DFT results

HfTiZr3N5 in Imm2 was studied in LDA (remark: doubtful: it includes the strain energy of another functional's geometry), where its energy of mixing from Hf2Zr3N5 and Ti2Zr3N5 in the Immm structure equals 4.325 meV/atom.